Formula, Symmetry, Case, Functional, Remark, Result
AuCu₂Sn, "Amm2, No. 38", "lithium dopant on a copper site (site 2 of 3), with 6.25% lithium", GGA-PBEsol, -, density of states within about 0.4 eV of the Fermi level 0.293 states/eV per atom
ordered Ga₁.₅Al₀.₅NP, "P1, No. 1", "neutral nitrogen vacancy defect (site 3 of 4), simulation box of 32 atoms", r2SCAN meta-GGA, -, mean outward shift of the defect site's first shell of neighbours 0.009 Å; largest shift of a host atom 0.373 Å
MnPdCo6, P-6m2, -, OFR2, -, density of states within about 0.4 eV of the Fermi level 1.049 states/eV per atom; spin polarisation near the Fermi level -60.21 %; largest spin moment on one atom 3.289 μB
Zr₅Ga₃(101) surface, "I4/mcm, No. 140", d_slab = 4.8 Å, r2SCAN meta-GGA, -, work function 3.6 eV
L10 VIr(101) surface, -, d_slab = 8.7 Å, r2SCAN+D3(BJ)-ATM, doubtful: it includes the strain energy of another functional's geometry, surface energy 2.7 J/m2
Ti₃InN, "Pm3̄m, No. 221", "rhodium dopant on an indium site, substitution level 1/8", PBEsol+DMFT, -, largest lasting moment of a d shell in the paramagnet 0.271 μB; largest instantaneous moment of a d shell 1.615 μB
Y₅AuTe₄, -, "(001) film, thickness ≈ 9 Å, indices referred to the ordered cell", HISS, -, calculated band gap 0.0 eV
ordered MoS₁.₄Se₀.₂Te₀.₄, -, "iodine dopant on a tellurium site (site 2 of 2) in a sheet, with 25% iodine", r2SCAN+rVV10, -, net spin moment of the cell 1 μB; largest spin moment on one atom 0.578 μB
AlB2-type niobium diboride, -, "copper dopant on a niobium site, substitution level 1/8", GGA-PBEsol, -, density of states within about 0.4 eV of the Fermi level 0.286 states/eV per atom
Heusler TiCo₂Al, "Fm3̄m, No. 225", "copper dopant on a titanium site, with 25% copper", GGA-PBEsol, -, density of states within about 0.4 eV of the Fermi level 0.670 states/eV per atom; net spin moment of the cell 0.000 μB; largest spin moment on one atom 0.000 μB
Nb3Mo3Al2C4, P3m1, "neutral Al interstitial, 48-atom cell, from the pure elements", GGA-PBEsol, "doubtful: the cells may differ in a second way, such as a distortion that only some of them made, so their differences needn't come from the stated change", formation energy 2.6 eV
Ta₃NbC(110) surface, "C2/m, No. 12", d_slab = 9.4 Å, r2SCAN meta-GGA, -, density of states within about 0.2 eV of the Fermi level 0.824 states/eV per atom
Ag₂ZnSnS₄ (silver zinc tin sulfide), "I4̄2m, No. 121", "manganese dopant on a tin site, substitution level 1/4", GGA-PBEsol, -, net spin moment of the cell 3.003 μB; largest spin moment on one atom 3.063 μB
MgLaGa₂Al, "I4̄m2, No. 119", "neutral magnesium-on-gallium antisite, simulation box of 25 atoms", HSE06 hybrid DFT, -, density of states within about 0.4 eV of the Fermi level 0.320 states/eV per atom
ordered Mg₀.₃₇₅Cd₀.₁₂₅Zn₀.₅O, "C2, No. 5", "nickel dopant on a zinc site (site 1 of 3), substitution level 1/8", HSE06 hybrid DFT, -, calculated widest gap near the Fermi level 2.589 eV; calculated gap between filled and empty levels 2.589 eV; net spin moment of the cell 2 μB; largest spin moment on one atom 1.739 μB
GeSiC₃, "Cm, No. 8", "neutral germanium vacancy defect (site 2 of 2), relative to the pure elements, supercell of 50 atoms", GGA-PBEsol, -, formation energy 0.7 eV